| Crystal | Case | Theory | Remark | Result |
|---|---|---|---|---|
| unsupported (011) nanosheet comprising 8 cationic layers of orthorhombic Pca21-HfO₂ | polar axis c, at +1.5% biaxial strain, bare | r²SCAN+rVV10 | not checked against measurements; it may have no barrier to the lower form; only metastable | average metal–oxygen bond distance for O bonded to 2 cations at the positively poled surface 2.00 angstrom; mean Bader charge q_B of μ_2-O at the surface on the positive side of the polarization -1.28 e; average metal–oxygen bond distance for O bonded to 3 cations at the positively poled surface 2.14 angstrom; mean Bader charge q_B of μ_3-O at the surface on the positive side of the polarization -1.33 e |
| a free-standing (112) film of 8 cation layers cut from tetragonal (P42/nmc) Hf0.5Zr0.5O2 | indexed on a 3.6 × 3.6 × 5.2 Å cell, Hf and Zr in alternate planes, 1×2 cell, bare | r²SCAN+rVV10 | not checked against measurements; the film left that phase as it relaxed, and what it became depends on the search | ⟨d_M–O⟩ for surface μ_2-O 2.00 angstrom; average Bader charge of 2-fold coordinated surface O -1.26 e; ⟨d_M–O⟩ for surface μ_3-O 2.11 angstrom; average Bader charge of 3-fold coordinated surface O -1.31 e |
| unsupported (110) nanosheet comprising 4 cationic layers of orthorhombic Pca21-ZrO₂ | polar axis c, bare | r²SCAN+rVV10 | not checked against measurements | ⟨d_M–O⟩ for surface μ_2-O 2.00 angstrom; average Bader charge of 2-fold coordinated surface O -1.25 e; ⟨d_M–O⟩ for surface μ_3-O 2.11 angstrom; average Bader charge of 3-fold coordinated surface O -1.32 e |